Li2RbCsSiO4 (space group #2) by MS-PBEl (remark: doubtful: it includes the strain energy of another functional's geometry) => ΔE_mix vs. P-1 Rb2Li2SiO4 and P-1 Cs2Li2SiO4 -1.005 meV/atom